- adsorbate-free β-Ga2O3(010), ligand transfer O* + SF4 → O-SF3* + F*, which hands F to a top Ga atom (originally bonded to 3 O), 1.37 nm² slab cell: r2SCAN+rVV10 (remark: not checked against measurements; the surface is metastable, as it has a lower form) reaction energy ΔEr from the isolated reactants to the product -2.34 eV
- P21/c ZrO2 with 12.5% of the cations replaced by Al and 6.25% by Mo, unstressed, disorder represented by a single Zr26Al4Mo2O64 quasirandom cell: r2SCAN+rVV10 (remark: not checked against measurements; the monoclinic phase is strongly distorted) minimum pseudocubic lattice parameter 5.087 angstrom, length of the middle pseudocubic axis 5.097 angstrom, longest pseudocubic lattice constant 5.343 angstrom
- MnP-type PdSi: optB88-vdW//rev-vdW-DF2 (remark: not checked against measurements; counts from a falsely ferromagnetic state of an element) harmonic formation free energy at 200 °C -0.460 eV atom⁻¹, harmonic formation free energy at 300 °C -0.462 eV atom⁻¹, harmonic formation free energy at 400 °C -0.464 eV atom⁻¹
- short-circuited MoN(0001)/Pca2_1-Hf0.5Zr0.5O2(001)/MoN(0001) heterostructure with each electrode terminated by its Mo plane, 8 cation planes thick, ordered alloy, NiAs-type MoN strained to fit the film, abrupt single-domain model, polarization counted from cubic fluorite, planes counted from the interface that the polarization points away from: r2SCAN+rVV10 (remark: not checked against measurements; the electrode is strained by up to 8.1%) avg. cation Bader charge, cation plane no. 7 2.66 e, avg. cation Bader charge, cation plane no. 8 2.29 e
- HfO2 in the polar orthorhombic Pca2_1 structure with Gd replacing 12.5% and Ge replacing 6.25% of the cations, charge-balanced by vacancies on 3.12% of the O sites, unstressed, disorder represented by a single Hf26Gd4Ge2O62 quasirandom cell: PBEsol (remark: not checked against measurements; 4f levels left out) calculated VBM–CBM gap (counting any defect levels) 3.38 eV
- V_O with added F near the a-SiO2/a-InGaZnO4 interface, at a depth of 0.8 Å in amorphous InGaZnO4 from interface 1: HSE06 (remark: one site in one model; a lower structure may be missing; not checked against measurements) binding energy of F relative to a free F atom (positive if bound), Fermi level at the VBM of amorphous InGaZnO4 3.04 eV, energy released on binding a free F atom, with the Fermi level at mid-gap of amorphous InGaZnO4 4.35 eV, dissociation energy for release of a free F atom, EF = E_CBM of a-InGaZnO4 5.67 eV
- reaction Al(CH3CH(CH2)CH3)3* → Al(CH3CH(CH2)CH3)2* + CH3CH(CH2)CH3* on Al/Ni-terminated NiAl(110) precovered with 3.0 (Cp) per nm², slab cell with a surface area of 1.64 nm²: harmonic transition-state theory on rev-vdW-DF2 (remark: this method missed its lab check on clean surfaces' barriers; it may split as it lands; the barrier may be too high, as the path starts above the reactants' lowest state; the saddle has no imaginary mode on a rigid slab; may be too fast, as any rise to the separated fragments isn't counted) log10 of the rate constant of the forward reaction in s⁻¹ at 200 °C -8.7, log10 of the rate constant of the forward reaction in s⁻¹ at 300 °C -5.4, log10 of the rate constant of the forward reaction in s⁻¹ at 400 °C -3.0
- clean Si(001)-(2×1), reaction P (adatom) + Si (top layer) → P (top layer) + Si (adatom) (an adatom's exchange into the top layer), in-plane supercell area 2.36 nm²: transition-state theory on RPBE//r2SCAN+rVV10 (remark: not checked against measurements; a bare dimer is flat rather than buckled in some state; a lower path may exist; a structure isn't fully relaxed; its electronic state is in doubt; the path was followed in a higher electronic state) log10 of k in 1/s for the activated step at a temperature of 400 °C -0.7, log10 of k in 1/s for the activated step at a temperature of 600 °C 2.5, log10 of k in 1/s for the activated step at a temperature of 800 °C 4.4, log10 of k in 1/s for the activated step at a temperature of 1000 °C 5.8
- aqueous Ge-O scission with HCl as the etching species (GeF3-OGe(OH)3 cluster for GeO2), 3 extra explicit H2O, [preassociated etchant] = 1 M, associative mechanism: LC-ωPBE-D3(BJ)/SMD//B3LYP-D4 (remark: this method missed its lab check; the change with temperature is unreliable) lg(k/s⁻¹) per bond from Eyring theory at 80 °C and c(preassociated etchant) = 1 mol/L 9.1
- the gas-phase dissociative ionization e⁻ + AcOnBu → nBu + OAc⁺ (rearranged) + 2 e⁻, parent molecule: butyl acetate: r2SCAN-D4//ωB97X-D3(BJ) Eth (thermochemical, 0 K) 11.28 eV
- cubic BAs [F-43m, cubic], germanium on an arsenic site at a coherent twin boundary (CTB) on (111), rotation twin, charge state -1, relative to the same bulk site on the lower-energy side of the polar boundary: r2SCAN (VASP) (remark: not checked against measurements; uncertain by about 0.005 eV from the potential step across the fault) relative energy of the site with local hexagonal stacking 1.1 Å from the fault midplane on the cation-face side -0.013 eV, site energy E_site in cubic (ABC) stacking at a distance of 1.7 Å from the central plane of the fault in the anion-face direction 0.024 eV, site energy at 3.8 Å from the fault center toward the cation face (cubic stacking) -0.003 eV, site energy E_site in cubic (ABC) stacking at a distance of 4.5 Å from the central plane of the fault in the anion-face direction 0.030 eV, site energy at 6.6 Å from the fault center toward the cation face (cubic stacking) -0.001 eV
- gas-phase reaction As(NiPr2)3 → As(NiPr2)2 + NiPr2: a collision-limit estimate on ωB97M(2)//PBE0-D3(BJ) (remark: not checked against measurements) upper-bound log10 k(p→∞) at 200 °C, with k in s⁻¹ -0.7, upper-bound log10 k(p→∞) at 300 °C, with k in s⁻¹ 3.3, upper-bound log10 k(p→∞) at 400 °C, with k in s⁻¹ 6.0
- GeH4 on a Ge(100)-(2×1) slab whose dimer atoms each carry one Cl, molecularly adsorbed at 0.78 per nm²: r2SCAN+rVV10 shortest nonbonded distance from Ge of the adsorbed species to Cl of the substrate surface 3.68 angstrom, largest Ge-H bond length change upon adsorption 0.002 angstrom
- initially bare MgO(100) with 8.5 O per nm² removed and 2 F put in place of each, 1.41 nm² slab cell: HSE06//r2SCAN+rVV10 (remark: a rebuilt layer, which a real surface needn't reach) valence band edge of the top half of the slab, referenced to the vacuum level -8.29 eV, lowest unoccupied state in the upper half of the slab, referenced to the vacuum level -1.41 eV
- amorphous mixed oxide of indium, gallium and zinc in the atomic proportions 1:3:6, O atom (neighbours Ga at 1.84 Å (which has 3 O), Ga at 1.84 Å (4 O), Zn at 1.97 Å (4 O); 3.09 Å from the defect) at an O vacancy (charge +1; the missing O was bonded to 2 Ga and 2 Zn; nearest metals Ga at 1.8 Å, Zn at 1.9 Å, Ga at 2.4 Å, Zn at 2.4 Å and Ga at 3.5 Å): HSE06 on r2SCAN geometries (remark: not checked against measurements; a learned potential made the glass; this form is never the stable one in HSE06) A_iso(¹⁷O) -35.0 MHz, ¹⁷O hyperfine principal value (smallest in magnitude) -20.7 MHz, ¹⁷O hyperfine tensor eigenvalue of second-largest magnitude -21.1 MHz, largest-magnitude principal value of the ¹⁷O hyperfine tensor -63.1 MHz
- surface-bound CH3CHC on silicon-terminated Mo5Si3(110): optB88-vdW//rev-vdW-DF2 (remark: the same calculation in rev-vdW-DF2 missed its lab check) formation energy w.r.t. CH4(g) + H2(g) 2.37 eV
- reaction AsOCl(g) → AsCl(g) + O(g): B2GP-PLYP-D3(BJ)//ωB97X-D3(BJ) (remark: not checked against measurements) bond strength (BDE, 0 K) 5.20 eV
- wurtzite AlN doped with 41.7% Sc on the cation sites, (0001) film under -2% biaxial strain, one quasirandom Al28Sc20N48 supercell, lowest of the unconstrained polarization-reversal paths found, 48 f.u. reversed: HSE06 on r2SCAN+rVV10 geometries calculated VBM–CBM gap (at the transition state) 4.06 eV
- β-Si3N4 [P6_3/m, hexagonal], Ge–vacancy defect pair (Ge_Si–Vac_N), charge 0, spin 1/2, on the N site with 3 Si at a mean 1.73 Å, about Cs symmetry, nucleus: Ge with 3 N at 1.90 to 1.95 Å, part of the defect, 2.71 Å from the atom with the most spin: DD-PBE0 on HSE06 geometries ⁷³Ge NQCC (eQV_zz/h) 31.1 MHz, net unpaired spin inside the atomic Voronoi polyhedron 0.090 electrons
- 3C-SiC [F-43m], N migration by the vacancy mechanism, path: the lowest for long-range travel, on Si's site, paired with a vacancy of Si, charge -1: PBEsol (remark: not checked against measurements) migration barrier Em 5.55 eV
- HfZrO4 [Pc], interstitial O next to interstitial O, polar orthorhombic phase, Hf and Zr in alternate (001) planes, charge -1, spin 1/2, about C1 symmetry, nucleus: Zr with 9 O at 2.04 to 2.82 Å, 2.1 Å from the atom with the most spin: HSE06 (remark: this charge is never the stable one; the isotropic part lacks core polarization) axial hyperfine parameter b of ⁹¹Zr (defined by A∥ = a + 2b) -0.85 MHz
- gaseous GeH3Br, name: bromogermane: B2GP-PLYP-D3(BJ)//ωB97X-D3(BJ) vertical ionization potential 10.51 eV
- Zr–O bond scission in ZrF3-OZr(OH)3, a molecular model of ZrO2, via acidic hydrolysis with H3O⁺ in water, hydrolysis in 1 M etchant with 3 extra explicit solvent waters: LC-ωPBE-D3(BJ)/SMD//B3LYP-D4 (remark: this method missed its lab check; the metal has fewer neighbors than in many solids, so may react far more easily than its film; the metal may hold too few waters; ωB97M-V's barriers on metals are below measured ones; forms with a further bridge, which can be much lower, were left out) Δ‡G at 25 °C (greatest increase from the reactants or any preceding local minimum) 51.7 kJ/mol, log10 of the Eyring rate constant per bond (s⁻¹) at 25 °C and 1 M etchant 3.7
- pristine surface of amorphous Al2O3, surface Al atom (bonded to 5 O; 2.4 Å below the adsorbate-free surface's top heavy atom) beside reacted AlMe2Cl (split into C2H6Al (on Al and O) and Cl (on Al)), coverage 0.90 × 10¹⁴ cm⁻²: PBEsol ΔSCF on r2SCAN+rVV10 geometries (remark: its lab check passed, but had no case like this; one small patch, and a learned potential made the glass; its calibration, in a metal, may not carry over; other products may be lower) BE(Al 2p3/2) relative to E_vac of the surface prior to adsorption (single-line experimental calibration) 79.82 eV
- the gas-phase dissociation WO2(NMe2)2 → WO(NMe2)2 + O: PBE0-D3(BJ)//ωB97X-D3(BJ) (remark: not checked against measurements) bond strength (BDE, 0 K) 7.13 eV
- Hf2Al [I4/mcm], r2SCAN structure: HSE06 + Boltzmann transport with a constant relaxation time (remark: the same calculation in r2SCAN missed its lab check on Hall coefficients for a constant mean free path; so anisotropic that a polycrystal's value can lie far from the mean) ordinary Hall effect (OHE) coefficient in a weak a-axis magnetic field at 295 K (negative for electrons) 1.42 ×10⁻¹⁰ m³/C, ordinary weak-field Hall coefficient at 295 K with the field along the c axis (negative for electron-like carriers) 8.41 ×10⁻¹⁰ m³/C, orientation-averaged normal Hall coefficient at 295 K (low field, negative for n-type conduction) 3.75 ×10⁻¹⁰ m³/C
- the third transition state in the aqueous cleavage of the Si-H bond of Si(GeH3)F2-H (a cluster model of SiGe) by HF2⁻, 3 further explicit waters, etchant at 1 mol/L, associative path; at this point: Si-H breaks and H transfer: B3LYP-D4/C-PCM length of the Si–H bond to the leaving group 1.679 angstrom, magnitude of the imaginary vibrational frequency 817 cm^-1
- amorphous HfO2 surface with an OH density of 6.7 nm⁻², reaction O-H* + SiPh(OMe)3 → O-SiPh(OMe)2* + MeOH (SiPh(OMe)3 = trimethoxy(phenyl)silane), 1.19 nm² periodic slab, gas held at 10 Pa: transition-state theory on optB88-vdW//r2SCAN+rVV10 (remark: r2SCAN+rVV10 missed its lab check on sticking probabilities; includes a surface proton's move; one patch of a glass that a learned potential made; the saddle covers only part of the step) common logarithm of the net per-site reaction rate in s⁻¹ at 150 °C, competition from other reactions ignored 4.2, common logarithm of the net per-site reaction rate in s⁻¹ at 250 °C, competition from other reactions ignored 4.1, common logarithm of the net per-site reaction rate in s⁻¹ at 350 °C, competition from other reactions ignored 3.1, common logarithm of the net per-site reaction rate in s⁻¹ at 450 °C, competition from other reactions ignored 2.1
- orthorhombic Y-Al compound Y2Al [Pnma, orthorhombic], r²SCAN geometry, b < a < c setting: PBEsol areal ballistic conductance for transport normal to the (111) plane 0.297 ×10¹⁵ S/m²
- amorphous mixed oxide of indium, gallium and zinc in the atomic proportions 1:1:4, O atom (bonded to 1 In, 1 Ga and 2 Zn; 3.83 Å from the defect) at interstitial H (charge -1; as H on metal; nearest metals Ga at 1.5 Å, Ga at 2.3 Å, Zn at 2.5 Å, Zn at 3.0 Å and Ga at 3.1 Å): r2SCAN (remark: such values missed their lab check; a learned potential made the glass; usually not the lowest form at this charge) C_Q(¹⁷O) 2.40 MHz, EFG asymmetry parameter η 0.14
- N2H4 adsorbed on Si-CH3-terminated a-SiO2 (4.1 Si-CH3 nm⁻²), molecularly adsorbed at 0.69 per nm²: r2SCAN+rVV10 (remark: one small patch, and a learned potential made the glass) minimum H-bond length, adsorbate N-H···O (H···acceptor distance) 2.29 angstrom, largest change in d(N–N) from the free to the adsorbed molecule 0.005 angstrom, largest N-H bond length change upon adsorption 0.003 angstrom
- cubic TiSrO3 [Pm-3m, cubic], P dopant on an O site (P_O): DD-RSH-CAM (remark: this method missed its lab check) transition level ε(3+/-) measured from the VBM 3.28 eV, transition level ε(3+/-) measured down from the CBM 0.99 eV